Calculated properties

La6In2N (space group Fm-3m, #225), (111) facet, 17.5 Å film by HISS → density of states within about 0.2 eV of the Fermi level 0.656 states/eV per atom